## monoclinic Ag1 Ga1 Mg1 Se3 (space group Cm)
an independent-particle absorption spectrum (r2SCAN+rVV10, shifted to HSE06's gap) results
calculated optical absorption edge minus bandgap: 0.19 eV
double refraction for 589 nm light: 0.440
n(589 nm): 2.64

## tetragonal Mn11 Pd21 (space group P4/mmm)
r2SCAN, at 300 K with vibrations results
equilibrium volume at 300 K (r2SCAN + phonons): 15.04 Å³ per atom

## hexagonal Ag1 Co1 O2(10-10) slab (space group P6_3/mmc), no spin
r2SCAN+U results
ionisation energy: 5.13 eV

## orthorhombic Co2 Y2 Zn1 (space group Immm), wavelength: 555, thickness: 200
PBEsol, from the optical spectrum results
plasma frequency ωp of the free electrons: 2.73 eV